Relaxed structures from a DFT study of Fe on Al's site at the Al core of the 90° Shockley partial in AlAs (F-43m)

They can include metastable forms and reference structures, such as a clean host or a free molecule. Learned potentials proposed many of the starting structures, and made any amorphous part.

The defect in the dipole's cell (Al287As288Fe, charge +3, net moment 2 μB), relaxed in r2SCAN:
576
Lattice="19.6482 -19.728 0.0167 22.0094 19.728 -0.0284 0 0 16.0645" pbc="T T T"
As 10.991 -10.285 0.02
As 17.98 -10.272 0.007
Al 20.302 -9.452 0.005
As 20.339 -6.989 0.008
As 27.229 -6.989 0.006
Al 8.624 -6.153 0.01
Al 22.659 -6.162 0.005
Al 29.539 -6.203 0.026
As 8.554 -3.676 0.008
As 22.784 -3.698 0.003
As 29.605 -3.738 0.02
Al 18.194 -2.877 0.002
Al 25.107 -2.862 -0.005
As 3.541 -0.415 -0.002
As 18.495 -0.424 -0.003
Al 8.069 0.465 0.026
As 35.486 2.829 0.005
As 21.171 2.871 -0.002
As 14.348 3.031 -0.004
Al 23.511 3.711 -0.005
Al 16.676 3.756 0.006
As 30.651 6.106 0.037
As 16.74 6.195 0.012
As 23.627 6.169 0
Al 12.171 7.031 -0.009
Al 19.048 7.001 0.004
Al 25.961 6.981 0.005
Al 32.991 6.953 0.001
As 26.001 9.448 -0.001
As 12.162 9.457 -0.003
As 19.067 9.453 0.008
Al 14.469 10.24 0.034
Al 21.371 10.282 -0.003
Al 28.33 10.264 0.009
As 21.333 12.743 -0.01
As 28.311 12.739 -0.009
Al 16.731 13.492 -0.002
Al 23.641 13.564 -0.015
Al 30.634 3.624 0.098
As 14.437 12.681 0.078
Al 31.925 -3.013 0.232
Al 14.038 0.637 0.178
As 32.483 -0.607 0.745
Al 11.525 0.691 1.58
As 34.789 -0.615 1.745
As 12.254 -3.613 1.901
As 28.839 -0.471 1.944
Al 24.345 0.428 1.935
As 10.981 3.026 1.941
As 22.042 19.308 1.949
As 16.999 -16.845 2.003
Al 19.31 -16.015 2.004
As 19.185 -13.559 2.009
As 26.076 -13.52 1.997
Al 14.482 -12.771 2.016
Al 21.492 -12.734 2.006
As 14.477 -10.285 2.011
As 21.455 -10.277 2.01
As 28.339 -10.249 2.005
Al 16.813 -9.455 2.016
Al 30.655 -9.499 2.017
Al 9.827 -9.433 2.031
Al 23.76 -9.449 2.009
As 30.646 -7.071 2.02
As 16.851 -6.98 2.02
As 23.788 -6.993 2.011
As 9.841 -6.936 2.018
Al 19.192 -6.166 2.016
Al 26.095 -6.176 2.009
Al 12.189 -6.11 1.969
As 5.045 -3.684 2.018
As 19.316 -3.699 2.019
As 26.189 -3.716 2.004
Al 35.157 -3.045 2.017
Al 14.677 -2.863 1.995
Al 21.66 -2.865 2.007
Al 28.498 -2.928 2.018
Al 7.369 -2.84 2.041
As 21.981 -0.412 1.985
Al 4.659 0.43 2.017
Al 17.46 0.423 2.033
Al 39.354 0.433 1.951
As 4.249 2.87 1.993
As 17.737 2.871 2.016
As 24.679 2.874 1.993
Al 34.205 3.576 2.018
Al 20.058 3.706 2.011
Al 27.052 3.675 2.002
Al 6.496 3.77 1.961
Al 13.26 3.855 2.011
As 27.135 6.143 2.008
As 34.154 6.072 2
As 20.169 6.162 2.013
As 13.304 6.271 2.016
Al 29.483 6.945 2.048
Al 15.62 7.013 2.024
Al 22.484 6.997 2.009
Al 8.708 7.051 1.97
As 15.62 9.449 2.037
As 29.512 9.432 2.018
As 22.522 9.459 2.007
Al 17.92 10.264 2.018
Al 24.84 10.28 2.005
As 17.878 12.715 2.016
As 24.816 12.748 1.996
Al 20.169 13.552 2
Al 27.136 13.572 1.999
As 20.055 16.011 1.982
Al 22.343 16.849 1.974
Al 32.939 -6.295 2.128
As 7.068 -0.371 2.096
As 15.116 -0.424 2.088
As 31.767 2.778 2.154
As 32.895 -3.862 2.27
Al 31.075 0.411 2.477
As 11.675 -0.402 3.775
As 38.147 -0.42 3.905
Al 27.684 0.415 3.899
Al 35.758 0.416 3.879
As 20.459 -16.854 4.014
Al 22.747 -16.014 4.015
As 15.687 -13.569 4.019
As 22.636 -13.564 4.017
Al 18.012 -12.742 4.017
Al 24.924 -12.729 4.015
As 10.993 -10.294 4.032
As 17.982 -10.278 4.02
As 24.888 -10.284 4.018
Al 20.304 -9.456 4.019
Al 27.183 -9.471 4.014
Al 13.318 -9.428 4.017
As 20.339 -6.994 4.02
As 27.183 -7.038 4.019
As 13.341 -6.933 4.003
Al 29.5 -6.326 4.027
Al 22.657 -6.165 4.018
Al 8.677 -6.07 4.029
Al 15.697 -6.138 4.029
As 29.489 -3.911 4.01
As 36.296 -3.766 4.046
As 15.792 -3.661 4.042
As 22.775 -3.704 4.015
As 8.697 -3.545 4.026
Al 3.804 -2.887 4.013
Al 18.178 -2.864 4.028
Al 25.094 -2.876 4.008
Al 11.144 -2.834 3.951
As 3.481 -0.429 3.983
As 25.373 -0.42 3.98
Al 1.147 0.423 3.979
Al 20.875 0.422 4.02
As 28.204 2.836 4.033
As 14.316 2.89 3.992
As 21.189 2.871 4.014
As 35.468 2.856 4.004
As 7.605 3.029 4.002
Al 16.632 3.707 4.025
Al 23.526 3.706 4.004
Al 37.811 3.698 3.979
Al 9.882 3.856 3.975
As 16.721 6.158 4.03
As 23.64 6.169 4.011
As 9.862 6.277 3.972
Al 32.992 6.941 4.016
Al 19.031 6.98 4.021
Al 25.973 6.989 4.013
Al 12.166 7.052 4.022
As 19.058 9.434 4.021
As 12.155 9.478 4.024
As 26.018 9.462 4.01
Al 21.361 10.269 4.015
Al 28.35 10.293 4.019
As 21.323 12.73 4.007
As 28.355 12.783 4.004
Al 16.732 13.507 4.032
Al 23.629 13.552 4.001
As 23.512 16.013 3.985
Al 18.894 16.853 3.98
As 18.508 -0.413 4.07
Al 14.02 0.445 4.099
Al 30.62 3.618 4.15
As 30.646 6.099 4.08
Al 14.474 10.226 4.052
As 14.455 12.657 4.094
Al 7.932 0.634 4.172
Al 31.701 -3.037 4.272
As 31.179 -0.621 4.806
Al 10.452 0.676 5.562
As 28.864 -0.616 5.779
As 34.819 -0.479 5.919
Al 39.323 0.421 5.928
As 16.976 -16.854 6.019
Al 19.293 -16.024 6.024
As 19.174 -13.567 6.029
As 26.072 -13.517 6.034
Al 14.519 -12.732 6.03
Al 21.483 -12.742 6.03
As 14.494 -10.259 6.023
As 21.447 -10.285 6.03
As 28.339 -10.247 6.022
Al 23.752 -9.459 6.028
Al 30.65 -9.477 6.049
Al 9.828 -9.438 6.039
Al 16.827 -9.445 6.028
As 16.863 -6.977 6.028
As 23.773 -7.006 6.03
As 9.841 -6.941 6.034
Al 19.2 -6.163 6.029
Al 26.08 -6.205 6.03
Al 12.184 -6.098 6.025
As 26.15 -3.756 6.026
As 5.015 -3.714 6.016
As 19.323 -3.701 6.03
As 12.241 -3.596 6.026
Al 28.461 -3.035 6.008
Al 7.332 -2.869 6.016
Al 21.665 -2.867 6.026
Al 35.135 -2.941 6.035
As 21.98 -0.415 6.033
Al 4.513 0.428 6.013
Al 24.316 0.439 6.007
As 4.232 2.879 6.009
As 17.737 2.866 6.03
As 24.66 2.883 6.022
As 10.978 3.006 5.965
Al 20.059 3.698 6.022
Al 27.021 3.696 6.019
Al 34.285 3.689 6.048
Al 6.486 3.772 6.038
Al 13.292 3.771 6.012
As 13.293 6.208 6.015
As 20.17 6.157 6.027
As 27.125 6.159 6.028
As 34.203 6.152 6.022
Al 8.709 7.048 5.99
Al 15.604 6.994 6.04
Al 22.485 6.988 6.02
As 22.519 9.45 6.021
As 29.508 9.445 6.033
Al 17.917 10.247 6.03
Al 24.837 10.267 6.018
As 17.884 12.695 6.028
As 24.805 12.732 6.008
Al 27.123 13.549 6.006
Al 20.168 13.554 6.013
As 20.05 16.017 5.992
Al 22.338 16.853 5.99
As 22.037 19.314 5.958
As 30.644 -7.046 6.056
Al 32.948 -6.287 6.113
Al 14.652 -2.812 6.069
As 6.822 -0.434 6.056
Al 17.349 0.425 6.081
Al 29.471 6.966 6.064
As 15.614 9.434 6.057
As 32.914 -3.849 6.197
As 14.951 -0.356 6.197
As 31.949 2.832 6.172
Al 32.601 0.455 6.485
As 10.172 -0.451 7.707
Al 10.844 -2.843 7.943
Al 27.924 0.42 7.914
Al 35.977 0.396 7.882
As 20.457 -16.857 8.033
Al 22.748 -16.019 8.039
As 15.688 -13.563 8.041
As 22.644 -13.563 8.038
Al 18.012 -12.737 8.04
Al 24.929 -12.706 8.04
As 17.981 -10.272 8.04
As 24.905 -10.257 8.038
Al 20.302 -9.451 8.039
Al 13.322 -9.441 8.036
Al 27.207 -9.438 8.033
As 13.36 -6.957 8.02
As 20.338 -6.988 8.04
As 27.229 -6.989 8.039
Al 8.611 -6.17 8.043
Al 15.71 -6.155 8.039
Al 22.658 -6.161 8.038
As 36.288 -3.79 8.024
As 8.526 -3.705 8.036
As 15.828 -3.688 8.043
As 22.783 -3.696 8.036
Al 3.82 -2.881 8.031
Al 18.193 -2.873 8.043
Al 25.106 -2.861 8.028
As 25.532 -0.415 7.954
As 38.288 -0.433 7.968
Al 1.139 0.418 8.024
Al 20.846 0.423 8.033
As 35.487 2.828 8.039
As 7.638 2.884 8.003
As 21.175 2.87 8.037
As 28.235 2.857 8.005
As 14.409 3.019 8.032
Al 23.512 3.709 8.031
Al 37.812 3.704 8.014
Al 9.862 3.838 7.972
Al 16.696 3.772 8.04
As 16.755 6.208 8.045
As 23.627 6.167 8.034
As 9.853 6.26 7.988
Al 12.164 7.024 8.019
Al 19.057 7.01 8.037
Al 25.96 6.977 8.038
Al 32.991 6.952 8.033
As 25.997 9.442 8.031
As 12.159 9.452 8.025
As 19.071 9.459 8.041
Al 21.373 10.284 8.029
Al 28.325 10.255 8.041
As 21.33 12.743 8.023
As 28.299 12.725 8.021
Al 16.73 13.491 8.03
Al 23.637 13.561 8.017
As 23.523 16.024 8
Al 18.897 16.831 8.006
As 10.992 -10.286 8.051
Al 29.539 -6.202 8.058
As 29.605 -3.738 8.052
As 3.503 -0.421 8.067
As 18.5 -0.422 8.062
Al 7.919 0.427 8.051
Al 30.634 3.624 8.13
As 30.651 6.105 8.069
Al 14.466 10.238 8.065
As 14.436 12.679 8.109
Al 31.926 -3.013 8.264
Al 13.957 0.628 8.282
As 32.485 -0.607 8.776
Al 11.603 0.686 9.311
As 34.789 -0.616 9.777
As 12.233 -3.57 9.923
As 10.986 2.994 9.935
As 16.998 -16.846 10.041
Al 19.309 -16.015 10.044
As 19.184 -13.56 10.045
As 26.084 -13.541 10.035
Al 14.482 -12.772 10.049
Al 21.491 -12.735 10.045
As 14.478 -10.287 10.046
As 21.456 -10.277 10.044
As 28.339 -10.256 10.037
Al 16.813 -9.456 10.049
Al 30.655 -9.501 10.046
Al 23.76 -9.448 10.046
As 23.788 -6.992 10.044
As 9.842 -6.939 10.046
Al 19.192 -6.166 10.05
Al 26.095 -6.176 10.043
Al 12.182 -6.08 9.999
As 5.03 -3.694 10.045
As 26.19 -3.716 10.036
Al 35.157 -3.046 10.049
Al 21.661 -2.865 10.041
Al 14.673 -2.832 10.036
As 28.839 -0.471 9.974
As 21.989 -0.413 10.024
Al 24.349 0.428 9.97
Al 39.352 0.432 9.993
As 4.254 2.867 10.029
As 24.68 2.874 10.028
Al 6.513 3.741 9.998
Al 20.056 3.704 10.05
Al 27.052 3.674 10.036
Al 13.247 3.857 9.994
As 27.135 6.142 10.041
As 34.153 6.072 10.033
As 20.169 6.161 10.046
As 13.304 6.275 10.04
Al 8.713 7.042 10
Al 15.618 7.016 10.05
Al 22.483 6.995 10.043
As 22.519 9.457 10.04
Al 17.92 10.266 10.049
Al 24.838 10.276 10.038
As 17.878 12.717 10.049
As 24.81 12.743 10.028
Al 20.169 13.552 10.033
Al 27.129 13.564 10.029
As 20.055 16.011 10.016
Al 22.342 16.848 10.01
As 22.039 19.307 10.005
Al 9.829 -9.435 10.061
As 30.645 -7.073 10.051
As 16.853 -6.983 10.054
As 19.318 -3.701 10.056
Al 7.351 -2.856 10.066
Al 28.498 -2.928 10.05
Al 4.653 0.428 10.077
Al 17.444 0.416 10.104
As 17.741 2.867 10.054
Al 34.204 3.576 10.05
Al 29.483 6.944 10.081
As 29.513 9.431 10.051
As 15.621 9.452 10.068
Al 32.939 -6.296 10.159
As 7.053 -0.391 10.17
As 15.118 -0.411 10.17
As 31.767 2.779 10.186
As 32.895 -3.862 10.302
Al 31.075 0.411 10.507
As 11.344 -0.328 11.635
As 38.141 -0.422 11.942
Al 27.688 0.415 11.931
Al 35.754 0.416 11.913
Al 24.934 -12.737 12.048
Al 27.187 -9.476 12.046
Al 13.315 -9.422 12.046
As 13.337 -6.925 12.027
As 29.489 -3.912 12.042
As 22.778 -3.705 12.048
As 8.675 -3.577 12.048
Al 3.812 -2.887 12.049
Al 25.097 -2.876 12.041
Al 11.084 -2.799 11.964
As 3.503 -0.429 12.049
As 25.379 -0.421 12.013
Al 1.162 0.425 12.029
As 14.277 2.905 12.006
As 35.466 2.856 12.037
As 7.662 2.97 12.019
Al 16.606 3.702 12.044
Al 23.525 3.706 12.04
Al 37.809 3.697 12.014
Al 9.914 3.839 11.965
As 23.639 6.168 12.046
As 9.873 6.266 12
Al 32.991 6.942 12.048
Al 25.971 6.988 12.046
Al 12.168 7.058 12.042
As 26.015 9.459 12.043
Al 21.36 10.269 12.047
As 21.324 12.73 12.04
As 28.347 12.775 12.034
Al 23.631 13.553 12.035
As 23.517 16.014 12.02
Al 18.894 16.853 12.015
As 20.47 -16.853 12.051
Al 22.762 -16.018 12.052
As 15.685 -13.57 12.052
As 22.642 -13.567 12.052
Al 18.011 -12.743 12.051
As 10.992 -10.294 12.064
As 17.983 -10.28 12.052
As 24.891 -10.29 12.051
Al 20.304 -9.458 12.052
As 20.341 -6.996 12.053
As 27.184 -7.042 12.051
Al 29.5 -6.328 12.059
Al 22.658 -6.165 12.051
Al 8.669 -6.089 12.056
Al 15.696 -6.14 12.06
As 36.295 -3.766 12.079
As 15.79 -3.667 12.071
Al 18.176 -2.866 12.062
As 18.529 -0.419 12.113
Al 20.887 0.421 12.062
Al 13.842 0.475 12.08
Al 8.18 0.589 12.146
As 28.206 2.836 12.066
As 21.188 2.87 12.052
As 30.646 6.099 12.113
As 16.714 6.155 12.057
Al 19.025 6.978 12.051
As 19.057 9.433 12.053
As 12.156 9.483 12.054
Al 14.475 10.228 12.083
Al 28.346 10.288 12.051
As 14.456 12.659 12.126
Al 16.732 13.507 12.065
Al 30.62 3.618 12.182
Al 31.701 -3.038 12.304
As 31.18 -0.622 12.837
Fe 10.617 0.669 13.641
As 28.866 -0.617 13.812
Al 12.179 -6.089 14.044
As 12.219 -3.582 14.032
Al 28.463 -3.036 14.04
Al 7.361 -2.86 14.045
As 34.815 -0.48 13.952
Al 4.627 0.43 14.037
Al 24.327 0.438 14.041
Al 39.321 0.422 13.961
As 4.27 2.875 14.038
As 10.969 3.007 13.994
Al 13.258 3.801 14.016
As 13.294 6.231 14.046
Al 8.722 7.041 14.015
As 24.813 12.74 14.041
Al 20.17 13.555 14.046
Al 27.133 13.56 14.04
As 20.054 16.018 14.026
Al 22.343 16.854 14.024
As 22.035 19.313 13.992
As 16.978 -16.853 14.052
Al 19.297 -16.024 14.055
As 19.175 -13.567 14.061
As 26.09 -13.537 14.058
Al 14.517 -12.731 14.061
Al 21.485 -12.743 14.06
As 14.493 -10.258 14.051
As 21.448 -10.285 14.062
As 28.343 -10.253 14.054
Al 23.753 -9.459 14.057
Al 30.653 -9.478 14.08
Al 9.828 -9.437 14.073
Al 16.827 -9.448 14.059
As 16.865 -6.982 14.057
As 23.774 -7.006 14.061
As 30.644 -7.047 14.088
As 9.84 -6.94 14.065
Al 32.948 -6.287 14.145
Al 19.201 -6.167 14.061
Al 26.081 -6.207 14.061
As 26.152 -3.757 14.058
As 5.038 -3.698 14.051
As 19.327 -3.706 14.059
Al 21.668 -2.869 14.058
Al 35.133 -2.942 14.068
Al 14.63 -2.83 14.086
As 7.002 -0.399 14.067
As 21.995 -0.419 14.067
Al 17.326 0.427 14.084
As 17.712 2.866 14.055
As 24.663 2.883 14.055
Al 6.534 3.746 14.05
Al 20.045 3.697 14.052
Al 27.023 3.697 14.052
Al 34.283 3.689 14.08
As 20.163 6.156 14.058
As 27.126 6.16 14.061
As 34.202 6.152 14.055
Al 15.607 6.999 14.067
Al 22.482 6.988 14.052
Al 29.471 6.967 14.097
As 15.616 9.438 14.089
As 29.508 9.447 14.066
As 22.52 9.451 14.053
Al 17.919 10.249 14.062
Al 24.839 10.272 14.051
As 17.886 12.696 14.061
As 32.913 -3.85 14.23
As 14.882 -0.36 14.151
As 31.948 2.832 14.204
Al 32.599 0.454 14.518
As 10.412 -0.412 15.811
Al 27.927 0.42 15.948
Al 35.974 0.396 15.913
As 13.358 -6.958 16.04
Al 10.89 -2.854 16.004
As 25.537 -0.416 15.989
As 38.283 -0.434 15.997
Al 1.163 0.421 16.038
As 28.236 2.857 16.037
Al 37.812 3.705 16.044
Al 9.879 3.854 16
As 9.862 6.271 16.03
As 23.534 16.028 16.033
Al 18.897 16.831 16.037
As 20.469 -16.855 16.059
Al 22.762 -16.02 16.06
As 15.687 -13.562 16.071
As 22.649 -13.564 16.064
Al 18.012 -12.737 16.071
Al 24.934 -12.706 16.055
As 24.907 -10.258 16.063
Al 13.322 -9.442 16.063
Al 27.208 -9.439 16.061
Al 15.709 -6.159 16.065
As 36.288 -3.79 16.056
As 15.825 -3.69 16.058
Al 3.836 -2.876 16.064
Al 20.847 0.423 16.051
As 7.662 2.9 16.054
